First-principles data

Compound, System, Method, Remark, "Effective co-ordination number of cation layer 1, counting inwards from each face and averaging the two", "Effective co-ordination number of cation layer 2, counting inwards from each face and averaging the two"
free-standing (-101) slab of monoclinic (P21/c) Hf0.5Zr0.5O2 with 3 cation layers, "Hf/Zr/Hf/Zr plane sequence, bare faces", r2SCAN+rVV10, "not checked against measurements; the film left that phase as it relaxed, and what it became depends on the search", 5.1, 6.7